Relaxed structures from a DFT study of these cases:
- O on N's site with added H near the interface of Si3N4 on the polar faces of GaN
- O on N's site near the interface of Si3N4 on the polar faces of GaN

They can include metastable forms and reference structures, such as a clean host or a free molecule. Learned potentials proposed many of the starting structures, and made any amorphous part.

A periodic cell (Ga75H21N145OSi50, charge -1), relaxed in HSE06:
292
Lattice="11.4786 0 0 -0.4415 11.4701 0 -0.2932 -0.2245 23.9293" pbc="T T T"
H 7.246 10.388 0.002
N 10.166 1.236 0.444
N 0.033 6.629 0.534
N 9.186 4.405 0.682
N 1.69 0.437 0.849
N 6.993 1.965 0.817
N 3.841 2.717 0.834
N 0.767 3.571 0.832
N 6.134 4.981 0.76
N 2.152 8.857 0.808
N 10.536 9.641 0.789
N 4.308 11.101 0.763
N 3.063 5.78 0.866
N 8.32 7.346 0.904
N 5.267 8.083 0.873
N 7.423 10.426 0.992
Ga 8.736 2.501 1.266
Ga 9.235 10.979 1.333
Ga 0.409 1.685 1.367
Ga 5.693 3.175 1.422
Ga 10.953 4.875 1.421
Ga 4.756 6.267 1.418
Ga 1.787 7.029 1.369
Ga 10.142 7.843 1.355
Ga 0.84 10.189 1.393
Ga 6.528 0.274 1.476
Ga 3.377 0.905 1.465
Ga 2.59 4.092 1.473
Ga 7.847 5.561 1.464
Ga 7.021 8.626 1.502
Ga 3.903 9.347 1.452
N 0.357 1.749 3.337
N 8.797 2.508 3.276
N 10.967 4.835 3.339
N 1.695 7.087 3.347
N 10.117 7.848 3.31
N 9.222 10.945 3.303
N 6.531 0.191 3.419
N 3.478 0.951 3.407
N 5.651 3.265 3.372
N 2.574 4.009 3.407
N 7.874 5.547 3.377
N 4.822 6.332 3.39
N 7.042 8.613 3.394
N 3.881 9.38 3.351
N 0.812 10.13 3.361
Ga 1.686 0.458 3.993
Ga 10.094 1.242 4
Ga 7.008 1.996 3.974
Ga 3.9 2.737 4.041
Ga 0.808 3.516 4.007
Ga 9.209 4.272 3.994
Ga 3.032 5.813 4.018
Ga -0.045 6.603 4.024
Ga 8.353 7.335 4.001
Ga 5.245 8.125 3.965
Ga 2.125 8.863 4.006
Ga 10.531 9.653 3.981
Ga 7.452 10.414 4.036
Ga 6.099 5.034 4.055
Ga 4.342 11.144 4.09
O 5.435 8.987 5.59
N 7.012 1.977 5.937
N 9.215 4.286 5.942
N 8.34 7.349 5.942
N 10.547 9.651 5.94
N 1.677 0.468 5.966
N 10.106 1.248 5.96
N 3.888 2.765 5.987
N 0.802 3.513 5.959
N 6.12 4.982 5.974
N 3.003 5.782 5.958
N -0.06 6.592 5.968
N 2.147 8.88 5.956
N 7.538 10.459 5.982
N 4.295 11.252 6.029
Ga 6.561 0.192 6.583
Ga 3.422 1.009 6.64
Ga 0.379 1.745 6.627
Ga 8.758 2.5 6.586
Ga 5.668 3.232 6.6
Ga 2.573 4.039 6.611
Ga 10.979 4.797 6.591
Ga 7.853 5.557 6.564
Ga 4.829 6.427 6.62
Ga 1.742 7.082 6.593
Ga 10.103 7.882 6.595
Ga 7.013 8.643 6.56
Ga 3.9 9.408 6.597
Ga 0.825 10.154 6.615
Ga 9.256 10.938 6.62
N 8.759 2.493 8.545
N 10.989 4.788 8.549
N 7.875 5.556 8.508
N 1.716 7.082 8.542
N 6.991 8.623 8.508
N 3.902 9.352 8.54
N 6.551 0.182 8.56
N 3.437 0.968 8.6
N 0.385 1.723 8.606
N 5.666 3.209 8.558
N 2.562 4.003 8.574
N 4.77 6.215 8.646
N 10.103 7.9 8.55
N 0.823 10.143 8.592
N 9.226 10.909 8.586
Ga 9.201 4.299 9.126
Ga -0.055 6.6 9.134
Ga 8.324 7.346 9.111
Ga 5.225 8.032 9.099
Ga 10.086 1.227 9.199
Ga 6.993 1.962 9.186
Ga 3.894 2.75 9.228
Ga 0.826 3.507 9.245
Ga 6.125 4.987 9.173
Ga 3.002 5.778 9.218
Ga 2.142 8.85 9.21
Ga 7.444 10.388 9.177
Ga 4.322 11.138 9.166
Ga 1.704 0.438 9.287
Ga 10.551 9.672 9.278
N 8.341 7.368 11.034
N 10.063 1.239 11.143
N 9.201 4.332 11.057
N 6.153 4.961 11.135
N -0.065 6.631 11.061
N 5.246 8.037 11.066
N 4.28 11.083 11.112
N 6.995 1.947 11.163
N 3.895 2.752 11.188
N 0.824 3.521 11.248
N 2.987 5.793 11.172
N 2.145 8.827 11.176
N 7.431 10.383 11.157
N 1.717 0.422 11.275
N 10.557 9.734 11.319
Ga 6.478 0.143 11.712
Ga 8.771 2.558 11.699
Ga 10.96 4.863 11.65
Ga 7.873 5.614 11.717
Ga 4.797 6.237 11.686
Ga 10.085 7.89 11.727
Ga 6.991 8.575 11.694
Ga 3.935 9.267 11.729
Ga 5.67 3.204 11.781
Ga 1.669 7.048 11.818
Ga 9.128 10.991 11.849
Ga 3.495 0.954 11.858
Ga 0.35 1.707 11.853
Ga 2.599 4.046 11.93
Ga 0.93 10.098 12.001
H 0.206 1.517 13.399
H 3.779 1.111 13.452
N 6.105 -0.004 13.551
N 8.946 2.945 13.555
N 10.796 5.194 13.59
N 8.087 5.767 13.637
N 5.012 6.084 13.598
N 9.99 7.81 13.629
N 6.979 8.266 13.592
N 1.392 7.129 13.745
N 4.054 8.662 13.74
N 2.945 4.267 13.81
N 9.022 -0.005 13.944
N 5.571 3.118 13.882
H -0.013 4.533 14.008
N 1.569 9.81 13.963
H 6.54 3.37 14.103
Si 9.156 4.566 14.08
Si 8.396 7.407 14.147
H 4.265 9.599 14.113
Si 5.49 7.592 14.186
Si -0.225 6.832 14.263
Si 4.549 4.637 14.357
H 0.452 2.652 14.463
Si 2.382 8.332 14.479
H 9.319 10.969 14.487
Si 5.593 1.324 14.573
Si 6.957 11.176 14.621
Si 8.835 1.709 14.714
N 0.555 3.39 15.164
N 7.253 1.368 15.284
Si 2.176 3.903 15.277
Si 0.9 10.591 15.256
N 1.525 0.797 15.512
N 9.207 4.319 15.747
N 10.677 10.642 15.68
N 4.656 0.457 15.906
N 10.1 1.83 15.911
N 3.364 2.734 15.855
N 5.691 7.639 15.901
N 8.466 7.851 15.856
N 6.587 10.168 15.927
N -0.395 6.78 16.014
N 4.698 4.825 16.09
Si 10.614 3.453 16.172
N 2.804 8.036 16.172
Si -0.097 0.8 16.28
Si 3.023 1.171 16.283
H 9.053 5.109 16.357
N 1.946 5.248 16.407
Si 7.033 8.581 16.432
Si 9.803 7.578 16.895
Si 4.377 7.923 16.896
N 1.291 10.023 16.898
Si 5.272 10.861 16.915
Si 4.531 3.335 16.982
H 6.406 2.04 17.054
Si 3.443 5.389 17.204
Si 0.489 5.746 17.153
Si -0.36 10.194 17.299
N 4.247 9.571 17.522
N 11.067 4.209 17.613
Si 2.513 9.156 17.596
N 5.686 2.348 17.713
H 6.814 6.045 17.84
N 2.588 1.351 17.928
N 10.303 8.91 17.935
N -0.142 0.31 18.004
N 9.401 6.428 18.089
N 4.063 6.694 18.099
N 7.084 8.764 18.147
N 6.846 0.116 18.17
N 3.499 4 18.204
H 2.042 0.612 18.341
N 0.604 6.744 18.584
H 8.742 2.139 18.68
Si 7.931 5.987 18.796
Si 2.677 2.725 18.938
Si 7.369 10.357 18.871
Si 10.065 3.887 19.05
Si 5.902 1.276 19.147
N 9.655 2.205 19.12
N 8.359 4.423 19.338
N 2.112 8.841 19.331
Si 10.369 0.681 19.422
Si 10.571 6.509 19.373
N 8.979 10.67 19.494
Si 10.11 9.294 19.634
Si 6.505 8.122 19.713
Si 4.279 6.273 19.819
N 4.98 -0.07 19.944
Si 1.604 7.262 19.935
N 1.307 3.028 19.966
N 3.826 2.287 20.111
N 10.935 4.975 20.072
N 5.43 4.9 20.17
N 7.501 6.856 20.243
N 2.566 5.858 20.267
N 9.9 7.771 20.313
N 4.899 7.922 20.265
N 6.642 9.751 20.309
N 6.402 2.478 20.358
Si 7.114 4.043 20.438
N 2.142 0.318 20.5
Si 1.128 4.655 20.612
N -0.022 9.888 20.58
Si 1.724 10.062 20.57
Si 3.776 0.728 20.794
Si 4.9 3.361 20.754
Si 4.787 9.741 20.795
N 10.995 0.931 21.137
Si 1.135 1.599 21.053
H -0.38 10.7 21.096
N 0.697 7.358 21.544
Si 8.696 7.368 21.463
H 0.152 8.217 21.494
N 3.147 9.892 21.659
Si 7.268 10.089 21.907
N 8.376 0.276 22.148
N 7.367 4.297 22.172
N 0.775 4.827 22.317
N 8.206 8.74 22.306
N 4.52 3.631 22.408
N 9.548 6.021 22.352
N 5.536 10.152 22.388
H 7.576 0.814 22.496
N 4.08 0.942 22.464
Si 9.812 1.254 22.514
N 1.68 2.302 22.534
N 10.127 3.03 22.521
H 5.496 6.109 22.555
Si -0.166 6.231 22.646
Si 8.973 4.391 22.84
Si 5.789 4.714 22.944
Si 3.431 2.404 23.047
Si 0.383 3.351 23.044
Si 4.063 10.837 22.951
H 1.891 8.624 23.718
H 10.17 9.402 23.7
H 7.997 7.246 23.822
H 5.001 7.89 23.784

A periodic cell (Ga75H21N145OSi50, charge -1), relaxed in HSE06:
292
Lattice="11.4786 0 0 -0.4415 11.4701 0 -0.2932 -0.2245 23.9293" pbc="T T T"
H 7.24 10.288 0.014
N 10.166 1.225 0.423
N 0.033 6.628 0.52
N 9.183 4.402 0.668
N 1.686 0.428 0.842
N 6.993 1.961 0.796
N 3.836 2.711 0.827
N 0.76 3.563 0.822
N 6.133 4.974 0.752
N 2.165 8.854 0.825
N 10.539 9.631 0.776
N 4.302 11.085 0.767
N 3.057 5.772 0.873
N 8.305 7.355 0.916
N 5.265 8.074 0.896
N 7.416 10.398 1
Ga 8.739 2.493 1.247
Ga 10.139 7.835 1.343
Ga 9.234 10.971 1.31
Ga 6.531 0.27 1.443
Ga 3.372 0.899 1.449
Ga 0.401 1.675 1.353
Ga 5.691 3.165 1.403
Ga 10.948 4.873 1.409
Ga 7.85 5.558 1.449
Ga 4.754 6.252 1.406
Ga 1.778 7.026 1.357
Ga 0.837 10.181 1.388
Ga 2.579 4.079 1.46
Ga 3.911 9.337 1.483
Ga 7.004 8.611 1.556
N 0.354 1.738 3.329
N 8.795 2.503 3.261
N 10.966 4.828 3.329
N 1.689 7.086 3.342
N 10.105 7.843 3.305
N 9.219 10.936 3.289
N 6.532 0.194 3.395
N 3.474 0.944 3.399
N 5.652 3.257 3.362
N 2.567 3.997 3.402
N 7.874 5.547 3.369
N 4.814 6.31 3.39
N 3.907 9.361 3.414
N 0.813 10.12 3.36
N 6.999 8.609 3.47
Ga 1.679 0.449 3.986
Ga 10.089 1.236 3.986
Ga 7.016 1.994 3.957
Ga 3.9 2.731 4.026
Ga 0.798 3.504 3.997
Ga 9.212 4.263 3.981
Ga 6.11 5.02 4.015
Ga 3.014 5.801 3.975
Ga -0.056 6.594 4.011
Ga 8.357 7.326 4.011
Ga 5.226 8.079 3.99
Ga 2.113 8.854 4.017
Ga 10.526 9.643 3.976
Ga 7.46 10.433 4.003
Ga 4.345 11.161 4.051
N 7.008 1.98 5.931
N 9.215 4.271 5.935
N 3.022 5.805 5.945
N 10.527 9.641 5.938
N 1.691 0.453 5.961
N 10.094 1.221 5.953
N 3.904 2.741 5.979
N 0.809 3.505 5.954
N 6.12 5.032 5.96
N -0.062 6.574 5.96
N 8.338 7.334 5.955
O 5.227 8.091 5.982
N 2.134 8.865 5.969
N 7.45 10.41 5.958
N 4.348 11.152 5.997
Ga 6.563 0.209 6.611
Ga 3.442 0.969 6.627
Ga 0.379 1.727 6.628
Ga 8.765 2.488 6.589
Ga 5.677 3.23 6.598
Ga 2.569 4.012 6.605
Ga 10.979 4.782 6.596
Ga 7.891 5.543 6.576
Ga 4.767 6.226 6.623
Ga 1.707 7.078 6.603
Ga 10.113 7.869 6.604
Ga 7.074 8.639 6.6
Ga 3.844 9.415 6.637
Ga 0.8 10.152 6.626
Ga 9.223 10.916 6.614
N 8.759 2.493 8.546
N 7.88 5.56 8.513
N 4.788 6.291 8.549
N 1.716 7.085 8.545
N 6.991 8.622 8.523
N 6.547 0.192 8.573
N 3.447 0.963 8.586
N 0.39 1.723 8.605
N 5.666 3.236 8.552
N 2.578 4.016 8.567
N 10.993 4.787 8.552
N 10.107 7.899 8.556
N 3.895 9.351 8.556
N 0.819 10.147 8.601
N 9.213 10.905 8.577
Ga 9.208 4.293 9.136
Ga -0.057 6.596 9.146
Ga 8.338 7.345 9.133
Ga 10.088 1.225 9.201
Ga 6.995 1.978 9.197
Ga 3.898 2.748 9.225
Ga 0.832 3.509 9.249
Ga 6.133 5.011 9.17
Ga 3.006 5.795 9.211
Ga 5.235 8.079 9.153
Ga 2.126 8.853 9.234
Ga 7.446 10.399 9.201
Ga 4.322 11.144 9.19
Ga 1.707 0.441 9.295
Ga 10.546 9.674 9.29
N 8.345 7.371 11.048
N 10.066 1.238 11.146
N 9.2 4.334 11.065
N 6.144 4.98 11.12
N -0.059 6.629 11.069
N 5.248 8.04 11.086
N 4.281 11.085 11.128
N 6.995 1.956 11.169
N 3.9 2.753 11.186
N 0.831 3.524 11.25
N 3.006 5.798 11.157
N 2.149 8.826 11.192
N 7.434 10.387 11.171
N 1.728 0.427 11.289
N 10.56 9.738 11.33
Ga 6.482 0.15 11.723
Ga 8.776 2.558 11.707
Ga 10.963 4.862 11.658
Ga 7.874 5.616 11.723
Ga 4.799 6.243 11.713
Ga 10.094 7.895 11.737
Ga 7.002 8.581 11.714
Ga 5.671 3.214 11.784
Ga 1.674 7.047 11.825
Ga 3.932 9.273 11.759
Ga 3.502 0.962 11.869
Ga 0.353 1.709 11.858
Ga 2.604 4.048 11.928
Ga 9.136 10.993 11.871
Ga 0.93 10.101 12.016
H 0.199 1.533 13.404
H 3.834 1.142 13.473
N 6.104 -0.012 13.556
N 8.942 2.945 13.562
N 10.795 5.191 13.597
N 8.084 5.765 13.642
N 5.013 6.085 13.611
N 9.992 7.805 13.637
N 6.98 8.263 13.604
N 2.947 4.268 13.809
N 1.396 7.123 13.752
N 4.058 8.661 13.756
N 5.573 3.126 13.879
N 9.014 0.003 13.965
H -0.016 4.529 14.015
N 1.579 9.805 13.976
H 6.542 3.37 14.107
Si 9.154 4.564 14.086
H 4.266 9.595 14.135
Si 8.399 7.404 14.155
Si 5.494 7.591 14.201
Si -0.223 6.827 14.269
Si 4.552 4.632 14.363
H 0.449 2.652 14.461
Si 2.383 8.327 14.491
H 9.313 10.974 14.502
Si 5.567 1.319 14.563
Si 6.951 11.184 14.635
Si 8.824 1.712 14.725
N 0.555 3.387 15.164
N 7.236 1.374 15.286
Si 2.176 3.9 15.276
Si 0.902 10.588 15.262
N 1.522 0.796 15.51
N 10.679 10.636 15.682
N 9.206 4.318 15.753
N 4.647 0.446 15.908
N 10.097 1.83 15.917
N 3.365 2.729 15.851
N 5.693 7.635 15.913
N 8.467 7.85 15.862
N 6.582 10.166 15.932
N -0.392 6.778 16.018
N 4.7 4.82 16.094
Si 10.614 3.451 16.175
N 2.804 8.029 16.182
Si -0.1 0.796 16.278
Si 3.02 1.167 16.283
H 9.057 5.109 16.363
N 1.947 5.244 16.409
Si 7.035 8.58 16.438
Si 9.805 7.576 16.899
Si 4.378 7.918 16.906
N 1.293 10.024 16.904
Si 5.267 10.856 16.919
H 6.399 2.029 17.05
Si 4.531 3.329 16.983
Si 3.444 5.384 17.206
Si 0.49 5.742 17.155
Si -0.36 10.192 17.301
N 4.246 9.565 17.529
N 11.068 4.207 17.614
Si 2.513 9.154 17.601
N 5.683 2.338 17.712
H 6.813 6.045 17.839
N 2.585 1.348 17.926
N 10.305 8.907 17.937
N -0.143 0.308 18.001
N 9.402 6.426 18.092
N 4.064 6.687 18.104
N 6.844 0.111 18.172
N 3.5 3.993 18.204
N 7.085 8.76 18.152
H 2.037 0.61 18.339
N 0.604 6.739 18.585
H 8.744 2.138 18.657
Si 7.931 5.987 18.796
Si 2.674 2.72 18.937
Si 7.367 10.354 18.874
Si 10.062 3.885 19.048
Si 5.901 1.269 19.146
N 9.649 2.203 19.112
N 8.356 4.421 19.334
N 2.111 8.836 19.332
Si 10.366 0.68 19.414
Si 10.57 6.508 19.376
N 8.977 10.667 19.491
Si 10.107 9.292 19.635
Si 6.503 8.118 19.716
Si 4.278 6.268 19.821
N 4.978 -0.076 19.946
Si 1.605 7.256 19.933
N 1.302 3.024 19.959
N 3.819 2.282 20.114
N 10.932 4.971 20.072
N 5.428 4.894 20.169
N 7.498 6.852 20.245
N 2.566 5.852 20.265
N 9.894 7.77 20.314
N 4.897 7.916 20.267
N 6.638 9.747 20.311
N 6.398 2.473 20.354
Si 7.11 4.038 20.431
N 2.14 0.311 20.497
Si 1.127 4.649 20.608
N -0.025 9.884 20.582
Si 1.72 10.055 20.57
Si 3.774 0.721 20.794
Si 4.897 3.355 20.75
Si 4.783 9.734 20.795
Si 1.132 1.594 21.044
N 10.993 0.928 21.123
H -0.381 10.699 21.094
N 0.697 7.352 21.534
Si 8.691 7.365 21.465
H 0.154 8.213 21.489
N 3.142 9.882 21.66
Si 7.262 10.089 21.908
N 8.37 0.274 22.138
N 7.364 4.294 22.163
N 0.774 4.821 22.312
N 9.544 6.018 22.347
N 8.196 8.736 22.31
N 4.517 3.624 22.405
N 5.53 10.142 22.391
H 7.572 0.815 22.486
N 4.074 0.931 22.466
Si 9.812 1.247 22.499
N 1.676 2.296 22.525
N 10.123 3.026 22.508
H 5.488 6.104 22.552
Si -0.167 6.227 22.635
Si 8.97 4.388 22.828
Si 5.788 4.709 22.934
Si 3.426 2.398 23.038
Si 0.377 3.344 23.034
Si 4.053 10.822 22.95
H 1.926 8.634 23.734
H 10.183 9.394 23.686
H 7.959 7.29 23.837
H 5.012 7.903 23.807

A periodic cell (Ga75H21N145OSi50, net moment 1 μB), relaxed in HSE06:
292
Lattice="11.4786 0 0 -0.4415 11.4701 0 -0.2932 -0.2245 23.9293" pbc="T T T"
H 7.243 10.297 0.02
N 10.164 1.231 0.433
N 0.032 6.631 0.528
N 9.184 4.406 0.674
N 6.994 1.967 0.806
N 3.838 2.715 0.83
N 0.762 3.567 0.826
N 6.133 4.981 0.756
N 2.166 8.858 0.831
N 10.539 9.636 0.781
N 4.304 11.089 0.771
N 1.686 0.433 0.853
N 3.057 5.777 0.887
N 8.306 7.359 0.923
N 5.266 8.079 0.904
N 7.418 10.403 1.007
Ga 8.742 2.499 1.244
Ga 10.139 7.839 1.342
Ga 9.234 10.975 1.309
Ga 6.53 0.274 1.441
Ga 3.375 0.904 1.447
Ga 0.402 1.682 1.352
Ga 5.691 3.172 1.401
Ga 10.951 4.876 1.407
Ga 7.849 5.561 1.447
Ga 4.756 6.256 1.405
Ga 1.777 7.03 1.357
Ga 0.838 10.184 1.387
Ga 2.579 4.08 1.459
Ga 3.913 9.343 1.484
Ga 7.006 8.617 1.556
N 0.355 1.742 3.331
N 8.797 2.506 3.263
N 10.967 4.832 3.33
N 1.688 7.09 3.346
N 10.105 7.847 3.307
N 9.219 10.939 3.292
N 6.533 0.197 3.396
N 3.475 0.948 3.4
N 5.652 3.262 3.364
N 2.568 4 3.404
N 7.875 5.55 3.371
N 4.815 6.316 3.396
N 3.909 9.364 3.419
N 0.814 10.123 3.361
N 7 8.613 3.474
Ga 1.681 0.453 3.981
Ga 10.091 1.239 3.986
Ga 7.016 1.999 3.95
Ga 3.901 2.735 4.023
Ga 0.799 3.509 3.993
Ga 9.213 4.266 3.976
Ga 6.11 5.024 4.012
Ga 3.014 5.804 3.969
Ga -0.056 6.598 4.01
Ga 8.358 7.328 4.009
Ga 5.228 8.083 3.985
Ga 2.112 8.858 4.015
Ga 10.527 9.647 3.973
Ga 7.46 10.438 4
Ga 4.346 11.166 4.048
N 7.008 1.986 5.926
N 9.215 4.274 5.931
N 3.022 5.811 5.941
N 10.526 9.644 5.935
N 1.69 0.455 5.957
N 10.093 1.223 5.952
N 3.904 2.744 5.975
N 0.808 3.509 5.951
N 6.119 5.038 5.957
N -0.065 6.579 5.959
N 8.337 7.339 5.953
O 5.227 8.096 5.981
N 2.135 8.867 5.966
N 7.449 10.414 5.955
N 4.35 11.154 5.994
Ga 6.563 0.215 6.607
Ga 3.442 0.972 6.623
Ga 0.379 1.73 6.623
Ga 8.765 2.492 6.586
Ga 5.677 3.234 6.594
Ga 2.569 4.015 6.6
Ga 10.979 4.785 6.593
Ga 7.891 5.546 6.572
Ga 4.765 6.224 6.62
Ga 1.705 7.08 6.6
Ga 10.112 7.873 6.603
Ga 7.077 8.645 6.598
Ga 3.84 9.422 6.635
Ga 0.8 10.155 6.622
Ga 9.223 10.918 6.612
N 8.758 2.496 8.539
N 5.666 3.239 8.544
N 10.992 4.789 8.545
N 7.88 5.563 8.506
N 4.789 6.294 8.541
N 1.716 7.087 8.539
N 6.99 8.624 8.515
N 3.896 9.352 8.547
N 6.548 0.195 8.565
N 3.448 0.964 8.577
N 0.39 1.726 8.597
N 2.579 4.019 8.558
N 10.106 7.902 8.552
N 0.818 10.146 8.592
N 9.213 10.907 8.572
Ga 9.208 4.296 9.133
Ga -0.057 6.598 9.144
Ga 8.338 7.347 9.13
Ga 10.087 1.227 9.198
Ga 6.995 1.981 9.194
Ga 3.897 2.749 9.221
Ga 0.833 3.512 9.244
Ga 6.133 5.013 9.167
Ga 3.006 5.798 9.208
Ga 5.234 8.081 9.151
Ga 2.127 8.855 9.231
Ga 7.444 10.403 9.199
Ga 4.322 11.146 9.187
Ga 1.706 0.441 9.287
Ga 10.545 9.677 9.29
N 8.343 7.374 11.041
N 10.064 1.24 11.138
N 9.2 4.338 11.057
N 6.142 4.981 11.113
N 3.007 5.801 11.149
N -0.06 6.632 11.063
N 5.247 8.042 11.08
N 4.281 11.086 11.119
N 6.994 1.96 11.16
N 3.897 2.754 11.175
N 0.831 3.527 11.24
N 2.148 8.829 11.183
N 7.43 10.391 11.165
N 1.72 0.424 11.266
N 10.556 9.74 11.322
Ga 6.477 0.156 11.723
Ga 8.775 2.561 11.703
Ga 10.962 4.864 11.657
Ga 7.873 5.619 11.721
Ga 4.798 6.245 11.713
Ga 10.092 7.895 11.737
Ga 7 8.584 11.712
Ga 0.354 1.71 11.849
Ga 5.667 3.213 11.781
Ga 1.674 7.049 11.822
Ga 3.931 9.277 11.758
Ga 3.49 0.96 11.867
Ga 2.606 4.049 11.927
Ga 9.131 10.998 11.871
Ga 0.929 10.103 12.013
H 0.212 1.524 13.393
H 3.752 1.114 13.452
N 6.108 0.009 13.556
N 8.946 2.947 13.555
N 10.797 5.193 13.591
N 8.085 5.767 13.636
N 5.017 6.088 13.607
N 9.993 7.808 13.633
N 6.981 8.267 13.599
N 1.397 7.127 13.744
N 4.058 8.667 13.747
N 2.95 4.273 13.804
N 9.024 -0.002 13.948
N 5.576 3.124 13.877
H -0.015 4.53 14.012
N 1.571 9.809 13.965
H 6.546 3.376 14.096
Si 9.157 4.567 14.083
H 4.265 9.6 14.133
Si 8.399 7.407 14.154
Si 5.495 7.596 14.199
Si -0.222 6.83 14.267
Si 4.553 4.637 14.364
H 0.457 2.652 14.465
Si 2.382 8.331 14.486
H 9.322 10.973 14.495
Si 5.605 1.333 14.588
Si 6.96 11.181 14.629
Si 8.84 1.714 14.72
N 0.558 3.394 15.16
N 7.26 1.374 15.293
Si 2.179 3.907 15.274
Si 0.902 10.593 15.257
N 1.527 0.799 15.51
N 9.21 4.319 15.748
N 10.679 10.643 15.678
N 3.37 2.737 15.849
N 4.66 0.461 15.907
N 10.107 1.833 15.911
N 5.694 7.641 15.908
N 8.467 7.851 15.859
N 6.588 10.169 15.928
N -0.391 6.78 16.015
N 4.703 4.827 16.093
Si 10.619 3.456 16.174
N 2.806 8.036 16.174
Si -0.093 0.801 16.281
Si 3.025 1.175 16.281
H 9.05 5.106 16.361
N 1.95 5.25 16.405
Si 7.037 8.583 16.438
Si 9.806 7.578 16.898
Si 4.378 7.924 16.903
N 1.291 10.023 16.897
Si 5.273 10.861 16.919
Si 4.534 3.336 16.986
H 6.411 2.044 17.064
Si 3.444 5.39 17.206
Si 0.492 5.746 17.155
Si -0.361 10.194 17.298
N 4.247 9.573 17.524
N 11.071 4.21 17.614
Si 2.513 9.159 17.598
N 5.687 2.348 17.719
H 6.813 6.048 17.842
N 2.591 1.353 17.925
N 10.304 8.91 17.935
N -0.14 0.31 18.002
N 9.402 6.428 18.091
N 4.064 6.694 18.102
N 6.845 0.116 18.173
N 3.5 3.999 18.205
N 7.085 8.764 18.152
H 2.045 0.612 18.336
N 0.604 6.744 18.585
H 8.742 2.141 18.675
Si 7.932 5.989 18.797
Si 2.677 2.724 18.938
Si 7.369 10.357 18.875
Si 10.065 3.888 19.049
N 9.653 2.206 19.116
Si 5.903 1.272 19.151
N 8.358 4.424 19.338
N 2.113 8.842 19.331
Si 10.368 0.682 19.415
Si 10.57 6.511 19.375
N 8.979 10.67 19.493
Si 10.109 9.295 19.634
Si 6.504 8.121 19.715
Si 4.278 6.273 19.821
Si 1.606 7.262 19.933
N 4.981 -0.073 19.951
N 1.306 3.027 19.964
N 3.822 2.285 20.116
N 10.934 4.975 20.074
N 5.429 4.899 20.175
N 7.499 6.856 20.246
N 2.567 5.857 20.267
N 9.896 7.772 20.316
N 4.898 7.921 20.268
N 6.641 9.749 20.313
N 6.401 2.476 20.361
Si 7.112 4.042 20.433
N 2.143 0.315 20.5
Si 1.13 4.655 20.608
N -0.024 9.887 20.582
Si 1.721 10.059 20.571
Si 3.776 0.725 20.796
Si 4.899 3.359 20.753
Si 4.785 9.736 20.796
Si 1.134 1.597 21.047
N 10.994 0.932 21.13
H -0.38 10.7 21.097
N 0.698 7.358 21.541
Si 8.692 7.369 21.466
H 0.153 8.218 21.492
N 3.143 9.883 21.664
Si 7.264 10.089 21.91
N 8.373 0.275 22.145
N 7.365 4.299 22.169
N 0.776 4.826 22.316
N 8.198 8.737 22.319
N 4.518 3.628 22.41
N 9.545 6.023 22.354
N 5.533 10.143 22.396
H 7.57 0.819 22.476
N 4.075 0.934 22.471
Si 9.812 1.253 22.497
N 1.677 2.299 22.531
N 10.123 3.029 22.515
H 5.488 6.113 22.559
Si -0.167 6.231 22.634
Si 8.971 4.392 22.829
Si 5.788 4.716 22.932
Si 4.054 10.824 22.949
Si 3.427 2.401 23.039
Si 0.379 3.349 23.034
H 1.929 8.638 23.74
H 10.179 9.397 23.691
H 7.961 7.298 23.843
H 5.015 7.91 23.815
